Computed values

* PtCu2In (P4/mmm): LDA atomic volume 14.0 Å^3/atom
* Ti2CuAl5 (Cmmm): HSE06 theoretical energy band gap 0.00 eV